- AlGa3NP5Sc2 [P31m]: LDA (remark: doubtful: it includes the strain energy of another functional's geometry) enthalpy of mixing ΔH_mix from the P31m end members Ga3Sc2AlN6 and Ga3Sc2AlP6 139.7 meV per atom